DFT results

HSE run on BiFe2OsO8 (Cmmm) finished: calculated lowest direct bandgap = 0.87 eV
r²SCAN run on BaCaMgAu2 (I-4m2) finished: ε1 at 633 nm = -8.8, absorptive part ε2 of the complex permittivity for 633 nm light = 13
r²SCAN run on ScAl2F9 (P-3m1) finished: bulk modulus B = 121 GPa
r²SCAN+rVV10 run on CaLa2YSe4 (P2/m) finished: single-crystal elastic constant C44 = 61.9 GPa, single-crystal elastic constant C55 = 61.6 GPa, single-crystal elastic constant C66 = 42.2 GPa, single-crystal elastic constant C15 = -26.0 GPa, single-crystal elastic constant C25 = 26.7 GPa, single-crystal elastic constant C35 = -0.3 GPa